Simulation summary

Compound  Space group  System  Theory  Result
HfOsSi  P-62m  -  DFT (LDA)  net magnetic moment 0.00 μB/atom
Hg2NaO2Br  No. 15  -  r²SCAN+rVV10  net magnetic moment 0.00 μB/atom
B2 CuSc  No. 221  -  DFT-PBE  net magnetic moment 0.00 μB/atom
lead zinc tungstate  No. 225  -  hybrid DFT (HSE06)  computed least direct gap 3.88 eV
Ti3MnN3  No. 123  double counting: following, kelvin: 600  PBEsol+DMFT at 600 K  magnetic ions' share of the states at the poorer edge of the gap by DMFT, taken as 0 if there is no gap or a wide band sets it 0.0 %
Fe8O9  No. 148  -  r²SCAN+U  computed band gap 1.52 eV
rhombohedral BiAlO3  R3c  -  r²SCAN+rVV10  formation energy -2.34 eV/atom
MnOBr  No. 148  -  DFT-PBE  net magnetic moment 0.00 μB/atom
GaNi3Lu2  No. 166  -  DFT (r2SCAN)  density 10.84 g/cm³; energy above competing phases 24 meV/atom; cohesive energy 4.79 eV/atom; states at Fermi level 0.55 per eV per atom
Ga3Ti2Hf3  No. 193  -  DFT (r2SCAN)  volume 18.1 Å³/atom
TiNiAs  Pnma  -  DFT (r2SCAN)  formation energy -0.83 eV/atom
VRbCl3  No. 194  -  DFT-PBE  formation energy -1.59 eV/atom